Calculated properties

Ni2 O6 Te1 Zn1 (R3, no. 146)
functional: r²SCAN
shear modulus: 67 GPa
Young's modulus of elasticity: 177 GPa

Ga3 Ir2 La3 Os1 (P-62m, no. 189)
functional: r²SCAN
shear modulus: 17 GPa
Young's modulus of elasticity: 49 GPa

Ni4 Si1 Zn3 (Im-3m, no. 229)
functional: r²SCAN
shear modulus: 41 GPa
Young's modulus of elasticity: 116 GPa

diplatinum silicide (I4/mmm, no. 139)
functional: r²SCAN
shear modulus: 75 GPa
Young's modulus of elasticity: 203 GPa

B6 Gd1 Nb1 Zr1 (P63/mmc, no. 194)
functional: r²SCAN
shear modulus: 208 GPa
Young's modulus of elasticity: 477 GPa

TbCoO3 (Pnma)
functional: r2SCAN+U
shear modulus: 110 GPa
Young's modulus of elasticity: 282 GPa

Cs6AuBiF (F-43m)
functional: r²SCAN
shear modulus: 5 GPa
Young's modulus of elasticity: 12 GPa

C12 Cu2 Li5 (P-6m2, no. 187)
functional: PBE
shear modulus: 65 GPa
Young's modulus of elasticity: 159 GPa

full-Heusler Ni2TiSn
functional: r²SCAN
shear modulus: 46 GPa
Young's modulus of elasticity: 127 GPa

A15 Ta3Sn
functional: r²SCAN
shear modulus: 38 GPa
Young's modulus of elasticity: 106 GPa

RbCrMo2O8 (P-3)
functional: r2SCAN+rVV10
shear modulus: 22 GPa
Young's modulus of elasticity: 49 GPa

Ruddlesden-Popper Sr3Mo2O7
functional: PBE
shear modulus: 63.9 GPa
Young's modulus of elasticity: 168 GPa

FrCuNpTe3 (Cmmm)
functional: r2SCAN+rVV10
shear modulus: 17 GPa
Young's modulus of elasticity: 41 GPa

Ag1 Ba1 Mg1 (Pnma, no. 62)
functional: PBE
shear modulus: 9 GPa
Young's modulus of elasticity: 25 GPa

AuCu3-type ScIn3 (Pm-3m)
functional: r²SCAN
shear modulus: 23 GPa
Young's modulus of elasticity: 61 GPa

MnO2 (Cmmm)
functional: r2SCAN+U
shear modulus: 102 GPa
Young's modulus of elasticity: 263 GPa

Fe2 Ge2 La1 (I4/mmm, no. 139)
functional: r²SCAN
shear modulus: 46 GPa
Young's modulus of elasticity: 120 GPa

Cr3 N1 V1 (P4/mmm, no. 123)
functional: r²SCAN
shear modulus: 131 GPa
Young's modulus of elasticity: 309 GPa

TiV2C3 (I4/mmm)
functional: r²SCAN
shear modulus: 216 GPa
Young's modulus of elasticity: 523 GPa

Au3 In1 (Pm-3m, no. 221)
functional: r²SCAN
shear modulus: 14 GPa
Young's modulus of elasticity: 40 GPa

calcite-type chromium borate
functional: r2SCAN+rVV10
shear modulus: 126 GPa
Young's modulus of elasticity: 318 GPa

As1 Fe1 Nb1 (Pnma, no. 62)
functional: PBE
shear modulus: 101 GPa
Young's modulus of elasticity: 262 GPa

Al1 Hf1 Pt2 (P63/mmc, no. 194)
functional: r²SCAN
shear modulus: 80.8 GPa
Young's modulus of elasticity: 214 GPa

La1 Nb1 O6 Ti1 (P312, no. 149)
functional: r²SCAN
shear modulus: 55.6 GPa
Young's modulus of elasticity: 148 GPa